Calculated properties

Al3P2As in Cc, no. 9 by GFN1-xTB (tight binding) → cell volume per atom 21.4 Å^3/atom
Na2Li2SSe in R3m, no. 160 by SevenNet-0 (machine-learned potential) → min. optical phonon freq. at Γ (imag. as negative) 81.40 1/cm
KScBr4 in Cmmm, no. 65, +3% [001]/[100] shear strain by r²SCAN (remark: doubtful) → electron effective mass m* 1.85 m_e
B2 YAu in Pm-3m by LAK → electronic density of states near the Fermi level (within about 0.2 eV) 0.547 states/eV per atom, mean magnitude of the group velocity on the Fermi surface 6.817 10⁵ m/s